Calculated properties

the Ag-Pt-Cu compound AgPtCu4 [#216] was studied in HSEsol+SOC, where its density of states within about 0.2 eV of the Fermi energy equals 0.306 states/eV per atom.